Computed values

crystal & symmetry & case & functional & remark & result & experiment \\
\hline
Ag$_{2}$In$_{2}$Sn & P4/mbm & (100) facet, 16.4 Å film & HSE & - & work function Φ 4.09 eV & - \\
K2AgCoH6 & P-3m1 & neutral K vacancy, 30-atom cell & AM05 & - & total spin moment per cell 1 Bohr magnetons; highest spin moment of any atom 0.258 Bohr magnetons & - \\
La2Al2Ge & Cmcm & neutral Ge interstitial, 30-atom cell & GGA-PBEsol & - & electronic density of states near the Fermi level (within about 0.4 eV) 0.609 states/eV per atom & - \\
Ga3SiCPN2 & Pm & - & r²SCAN & - & bulk modulus K 158 GPa & - \\
MgSc4PtCu2 & R-3m & neutral Sc vacancy (8-fold site), 32-atom cell & HSE & - & electronic density of states near the Fermi level (within about 0.4 eV) 0.577 states/eV per atom & - \\
Cu$_{2}$CdSiS$_{4}$ & Pmn2$_{1}$ & Gd$_{Cd}$ center, 1 in 4 & PBEsol+SOC & doubtful & total spin moment per cell 7.104 Bohr magnetons; highest spin moment of any atom 6.585 Bohr magnetons; largest magnitude of the atomic orbital moment μ$_{L}$ 0.578 Bohr magnetons & - \\
SrGd$_{2}$O$_{4}$ & Fd$\bar{3}$m & Pb$_{Sr}$ center, 1 in 4 & PBEsol+SOC & doubtful & total spin moment per cell 55.63 Bohr magnetons; highest spin moment of any atom 6.728 Bohr magnetons; largest magnitude of the atomic orbital moment μ$_{L}$ 0.017 Bohr magnetons & - \\
ScFe$_{2}$CP & Cmcm & - & MS-PBEl & - & electronic density of states near the Fermi level (within about 0.4 eV) 0.515 states/eV per atom & - \\
ordered Sn$_{0.25}$Ge$_{0.75}$Te & Pm & B$_{Ge}$ center (site 2 of 3), 1 in 12 & PET-OMat-S (machine-learned potential) & doubtful: it includes the strain energy of another functional's geometry & substitutional energy 2.44 eV & - \\
MgHfPt$_{2}$Sb$_{2}$ & Fdd2 & v$_{Hf}^{0}$ center, 24-atom cell, from the pure elements & PET-OMAD-S (machine-learned potential) & - & formation enthalpy 2.87 eV & - \\
gold & R$\bar{3}$m & (0001) facet, 21.4 Å film & GGA-PBEsol & - & surface energy per unit area 0.98 J m⁻² & Au (Fm-3m): mean surface energy 1.39 J/m² (at melting point) \\
VGa$_{2}$Al$_{8}$ & P$\bar{1}$ & (001) facet, 13.9 Å film & HSE & - & calculated electronic band gap 0.00 eV & - \\
Y3Ni2Si2 & Immm & (010) surface, 10.1 Å film & optPBE-vdW & - & work function Φ 3.86 eV & - \\
lanthanum diantimonide & P2$_{1}$/c & (010) facet, 3.6 Å film & r²SCAN & doubtful: it includes the strain energy of another functional's geometry & surface energy per unit area 0.67 J m⁻² & - \\
TiNbZn$_{4}$ & F$\bar{4}$3m & Ti$_{Nb}^{0}$ center, 24-atom cell, from the pure elements & HSE & doubtful: it includes the strain energy of another functional's geometry & formation enthalpy -0.10 eV & - \\
Ge$_{2}$Sb$_{4}$S$_{3}$Te$_{5}$ & Cm & Al$_{Ge}$ center (site 2 of 2), 1 in 6 & CAM-B3LYP & doubtful & total spin moment per cell 0.500 Bohr magnetons; highest spin moment of any atom 0.193 Bohr magnetons & - \\